Task: estimate the transition-state theory on HSE06-D3(BJ)//r2SCAN+rVV10 result for the reaction O-H* + O-Mg(OH)* → (O)2Mg* + H2O (condensation; following O-H* + MgCp2 → O-Mg(C5H5)* + CpH and then O-Mg(C5H5)* + H2O → O-Mg(OH)* + CpH; the grafted Mg is bonded to two O and one OH of the surface) on hydroxylated monoclinic HfO2(-111) surface bearing 2.3 terminal OH and 2.3 bridging OH per nm² (1.31 nm² cell) (remark: not checked against measurements; the products lie above the transition state).
Answer: log₁₀(k/s⁻¹) for barrier crossing at 100 °C -4.4, log₁₀(k/s⁻¹) for barrier crossing at 200 °C -0.6, log₁₀(k/s⁻¹) for barrier crossing at 300 °C 1.9 and log₁₀(k/s⁻¹) for barrier crossing at 400 °C 3.6

Task: estimate the transition-state theory on HSE06-D3(BJ)//r2SCAN+rVV10 with a CCSD(T) cluster correction result for the etch step (*N)2(*NH)SiBr + HF(g) → (*N)2(*NH)SiF + HBr(g) (HF replacing Br) on β-Si3N4(0001) with a mixed termination of 6.0 NH2 nm⁻² and 6.0 NH nm⁻² (1.50 nm² cell) (remark: r2SCAN+rVV10 missed its lab check on barriers).
Answer: log10 of the rate constant in s⁻¹ for passage from the adsorbed state through the TS at 25 °C -18.6, log10 of the rate constant in s⁻¹ for passage from the adsorbed state through the TS at 250 °C -4.8 and log10 of the rate constant in s⁻¹ for passage from the adsorbed state through the TS at 600 °C 2.6

Task: estimate the transition-state theory on HSE06-D3(BJ)//r2SCAN+rVV10 with a ωB97M-V cluster correction result for the reaction O-AlMe(OH)* + H2O → O-Al(OH)2* + CH4 (co-reactant's ligand exchange; following O-H* + AlMe3 → O-AlMe2* + CH4 and then O-AlMe2* + H2O → O-AlMe(OH)* + CH4; the grafted Al is bonded to one O and one OH of the surface) on α-cristobalite SiO2(101) surface with 4.9 single silanol groups/nm² (1.63 nm² cell) (remark: r2SCAN+rVV10 missed its lab check on barriers).
Answer: lg(k/s⁻¹) for passage over the barrier from the adsorbed state at 400 °C 2.3

Task: estimate the transition-state theory on r2SCAN+rVV10 result for the reaction GeCl3* + H* → GeCl2* + HCl(g) (elimination from an adsorbed fragment; the group's Cl leaves with the other site's H) at neighbouring atoms of two dimers in one row (Ge-GeCl3 and Ge-H) on otherwise H-passivated Ge(001)-2×1 surface (2.56 nm² cell) (remark: not checked against measurements; the products lie above the transition state).
Answer: log10 of the rate constant in s⁻¹ at 300 °C -4.0, log10 of the rate constant in s⁻¹ at 400 °C -1.3 and log10 of the rate constant in s⁻¹ at 500 °C 0.7

Q: What does transition-state theory on rev-vdW-DF2//r2SCAN+rVV10 give for the reaction SiH2Br2(g) → SiH2Br* + Br* (dissociative adsorption; SiH2Br goes to the Si rest atom and Br to the Si adatom) at an adatom and the nearest rest atom (bare Si and bare Si) on clean Si(111)-2×2 with adatoms (1.54 nm² cell) (remark: r2SCAN+rVV10 missed its lab check on barriers; a lower path may exist)?
A: The common logarithm of the rate constant in s⁻¹ for the adsorbed reactant to cross the barrier at 800 °C is 10.9 and the common logarithm of the rate constant in s⁻¹ for the adsorbed reactant to cross the barrier at 1000 °C is 11.1.